Calculations on Sr3GeO (Imma) with r2SCAN with spin–orbit coupling (remark: The undoped crystal's own electrons and holes change the coefficient by 10 μV/K or more up to 10¹⁸ per cm³ at 600 K and up to 10¹⁹ at 900 K, and the second set's often at heavier doping and lower temperature too. Those values hang on the gap, and on giving electrons and holes the same relaxation time. r2SCAN usually makes a gap too narrow. HSE06 gives these bands a gap of 0.56 eV) yield a Seebeck coefficient Sc of the undoped material at 300 K of 105 uV/K, a Seebeck coefficient Sc of the undoped material at 600 K of 20 uV/K and a Seebeck coefficient Sc of the undoped material at 900 K of 6 uV/K. With HSE06 with spin–orbit coupling, we obtain for hole-type charge carriers in MgZrS3O12 (R3c) (remark: The holes are so heavy that they may hop rather than move in bands, which the calculation assumes) a maximum S²σ/τ at 300 K of 3.8 ×10¹⁰ W/(m K² s), a maximum S²σ/τ at 600 K of 5.5 ×10¹⁰ W/(m K² s) and a maximum S²σ/τ at 900 K of 5.5 ×10¹⁰ W/(m K² s). Calculations on Bi2CuSe4O12 (P2_1/c) with r2SCAN and HSE06 yield an ε_inf of 3.77, an ionic permittivity of 12.2, a refractive index (RI) of 1.94, a n_max − n_min of 0.139, a reflectance R (hν < Eg) of 0.102 and an electronic polarisability of 33.9 Å³ per formula unit. With r2SCAN meta-GGA, we obtain for Sr2Bi2O2Se3 (C2/m) (at 600 K) a median mean free path of heat carriers of 4.0 nm, a v_median of heat-carrying phonons of 1.6 km s⁻¹ and a median τph (heat carriers) of 2.6 ps. With r2SCAN+rVV10, we obtain for LaTeCl (P4/nmm) (at 300 K) a frequency at 50% cumulative lattice thermal conductivity of 66 1/cm and a frequency at 90% cumulative lattice thermal conductivity of 173 1/cm. With r2SCAN meta-GGA, we obtain for PtZnF6 (P-31c) (temperature: 300 K) a frequency at 50% cumulative lattice thermal conductivity of 51 1/cm and a frequency at 90% cumulative lattice thermal conductivity of 148 1/cm. With r2SCAN meta-GGA, we obtain for double perovskite WMgLaNaO6 (C2/m) an E_f of -2.91 eV/atom. With HSE06 with spin–orbit coupling, we obtain for hole-type charge carriers in Mg3TeSe2 (Cc) a thermoelectric power at 600 K and a carrier density of 1e+18 cm⁻³ of 685 uV/K, a thermoelectric power at 600 K and a carrier density of 1e+19 cm⁻³ of 487 uV/K, a thermoelectric power at 600 K and a carrier density of 1e+20 cm⁻³ of 293 uV/K and a thermoelectric power at 600 K and a carrier density of 1e+21 cm⁻³ of 116 uV/K. Calculations on TaSr2O3N (Cmcm) with r2SCAN with spin–orbit coupling yield an undoped electrical conductivity over relaxation time at 900 K of 0.0027 ×10¹⁸ per Ω m s. With r2SCAN+U, we obtain for CeBr3 (P6_3/m) a calculated minimum direct energy gap of 1.96 eV. With r2SCAN meta-GGA, we obtain for TaScLa2O7 (Imma) a spin-orbit-corrected cohesive energy E_coh of 7.22 eV/atom. Calculations on Ag2CdSiSe3S (Cm) with r2SCAN+rVV10 yield an average on-site IFC (Ag) of 53 N/m, an average on-site IFC (Cd) of 80 N/m, an average on-site IFC (Si) of 240 N/m, an average on-site IFC (Se) of 135 N/m and an average on-site IFC (S) of 151 N/m. With r2SCAN with spin–orbit coupling, we obtain for conduction electrons in InSb2S4Cl (C2/m) a maximum S²σ/τ at 300 K of 10 ×10¹⁰ W/(m K² s), a maximum S²σ/τ at 600 K of 17 ×10¹⁰ W/(m K² s) and a maximum S²σ/τ at 900 K of 21 ×10¹⁰ W/(m K² s). Calculations on Cr4GaAgSe8 (F-43m) with r2SCAN meta-GGA yield a net magnetization of 0.86 μB/atom. Calculations on VLa3PbO8 (Cmcm) with r2SCAN meta-GGA yield a specific heat at constant volume at 298 K of 0.329 kJ/(kg K). Calculations on hole-type charge carriers in ZrAsO4 (Cm) with r2SCAN with spin–orbit coupling yield a maximum S²σ/τ at 300 K of 13 ×10¹⁰ W/(m K² s), a maximum S²σ/τ at 600 K of 17 ×10¹⁰ W/(m K² s) and a maximum S²σ/τ at 900 K of 18 ×10¹⁰ W/(m K² s). Calculations on BaPbGeO4 (P212121) (at 600 K) with r2SCAN meta-GGA yield an a-axis κph within one 100 nm crystallite of 0.72 W/mK, a κL ∥ b (within one 100 nm grain) of 0.66 W/mK and a lattice thermal conductivity along the c axis within a single 100 nm grain of 0.82 W/mK. Calculations on Ge8Te7Se (R3m) with r2SCAN with spin–orbit coupling (remark: The undoped crystal's own electrons and holes change the coefficient by 10 μV/K or more up to 10¹⁸ per cm³ at 600 K and up to 10¹⁹ at 900 K, and the second set's often at heavier doping and lower temperature too. Those values hang on the gap, and on giving electrons and holes the same relaxation time. r2SCAN usually makes a gap too narrow. HSE06 gives these bands a gap of 0.52 eV) yield an intrinsic S at T = 300 K (DOS scattering model) of -472 uV/K, an intrinsic S at T = 600 K (DOS scattering model) of -196 uV/K and an intrinsic S at T = 900 K (DOS scattering model) of -80 uV/K. Calculations on Ti2Se9 (P-1) with HSE06 hybrid DFT yield an ε_inf of 7.83, a refractive index (RI) of 2.80, a n_max − n_min of 0.707, a reflectance R (hν < Eg) of 0.224 and an electronic polarisability of 46.9 Å³ per formula unit. With r2SCAN with spin–orbit coupling, we obtain for holes in Cu2MgSn3S8 (R-3m) (remark: The undoped crystal's own electrons and holes change the coefficient by 10 μV/K or more up to 10¹⁸ per cm³ at 600 K and up to 10¹⁹ at 900 K, and the second set's often at heavier doping and lower temperature too. Those values, of which some even have their sign reversed, hang on the gap, and on giving electrons and holes the same relaxation time. r2SCAN usually makes a gap too narrow. HSE06 gives these bands a gap of 1.40 eV) a thermoelectric power at 900 K and a carrier density of 1e+18 cm⁻³ of -204 uV/K, a thermoelectric power at 900 K and a carrier density of 1e+19 cm⁻³ of 362 uV/K, a thermoelectric power at 900 K and a carrier density of 1e+20 cm⁻³ of 406 uV/K and a thermoelectric power at 900 K and a carrier density of 1e+21 cm⁻³ of 211 uV/K. Calculations on Ga2Se3 (C2/m) with r2SCAN+rVV10 and r2SCAN yield a Fröhlich electron-phonon coupling parameter for holes of 1.13, a polaron binding energy Ep (holes) of 32 meV, a polaron-renormalised hole mass of 0.94 mₑ and a mean longitudinal optical phonon energy of 28 meV. With r2SCAN meta-GGA, we obtain for Ba2Mg17 (R-3m) an average phonon frequency of the Ba atoms of 75 1/cm and an average phonon frequency of the Mg atoms of 173 1/cm. With r2SCAN+rVV10, we obtain for TiS3 (P21/m) (at 300 K) a median vg (heat carriers, highest-κ direction) of 3.1 km s⁻¹ and a median τ of heat-carrying phonons along the κ_max direction of 8.0 ps. Calculations on NbBa3As3O (Pnma) with HSE06 hybrid DFT yield an ε_inf of 6.77, a refractive index (RI) of 2.60, a n_max − n_min of 0.358, a reflectance R (hν < Eg) of 0.198 and an electronic polarisability of 39.8 Å³ per formula unit.